vdW-DF-cx run on AlF3 (Pm-3m), Ga substituting for Al, 1 in 16 (remark: doubtful: it includes the strain energy of another functional's geometry) finished: substitution energy E_sub = 4.11 eV
r2SCAN+SOC run on rhombohedral BaCa (R-3m, No. 166), Sr substitutional on Ca, 1-in-16 replacement (remark: doubtful: it includes the strain energy of another functional's geometry) finished: substitution energy E_sub = -0.08 eV
LDA run on cubic PbHg₃Te₄ (P-43m, No. 215), In substitutional on Pb, 1-in-4 replacement (remark: doubtful) finished: substitution energy E_sub = -0.61 eV
r²SCAN run on cubic MgIrNiGa (F-43m, No. 216), Co substitutional on Ni, 1-in-8 replacement finished: substitution energy E_sub = 0.45 eV
r2SCAN+rVV10 run on orthorhombic ScPtGe (Pnma, No. 62), Au substitutional on Pt, 1-in-8 replacement finished: substitution energy E_sub = 1.16 eV
PET-MAD-S 1.6 (machine-learned potential) run on cubic Sc₄C₃ (I-43d, No. 220), Ta substitutional on Sc, 1-in-16 replacement finished: substitution energy E_sub = -0.02 eV
SevenNet-l3i5 (machine-learned potential) run on Pb3SnSSe3 (Pmm2), As substituting for Se (site 2 of 3), 1 in 12 finished: substitution energy E_sub = 0.96 eV
PBEsol run on HfPtSi (Pnma), Nb substituting for Hf, 1 in 8 finished: substitution energy E_sub = 0.88 eV
PBEsol run on Au5Sn (R32), Hf substituting for Au (next to 10 Au and 2 Sn), 1 in 20 (remark: doubtful) finished: substitution energy E_sub = -1.28 eV
r²SCAN run on TiPtTe4 (P-3m1), Sb substituting for Pt, 1 in 4 (remark: doubtful: it includes the strain energy of another functional's geometry) finished: substitution energy E_sub = 1.63 eV
PBEsol run on M-type LuTaO4 (C2/c), S substituting for O (3-fold site), 1 in 16 finished: substitution energy E_sub = 4.31 eV
LDA run on orthorhombic Sc₅In₂AlN₈ (C222, No. 21), O substitutional on N (next to 1 Al, 1 In and 4 Sc), 1-in-16 replacement (remark: doubtful: it includes the strain energy of another functional's geometry) finished: substitution energy E_sub = -2.36 eV
r²SCAN run on tetragonal VPd₈ (I4/mmm, No. 139), Zn substitutional on Pd (next to 10 Pd and 2 V), 1-in-24 replacement finished: substitution energy E_sub = -1.08 eV
PBEsol run on corundum-type Ti₂O₃ (R-3c, No. 167), Ge substitutional on Ti, 1-in-16 replacement finished: substitution energy E_sub = 4.76 eV
AM05 run on cubic Ti₃Pt (Pm-3n, No. 223), Mo substitutional on Ti, 1-in-24 replacement (remark: doubtful: it includes the strain energy of another functional's geometry) finished: substitution energy E_sub = 0.13 eV
LDA run on MgAgAs-type LuPtSb, Pb substitutional on Sb, 1-in-8 replacement (remark: doubtful: it includes the strain energy of another functional's geometry) finished: substitution energy E_sub = 0.98 eV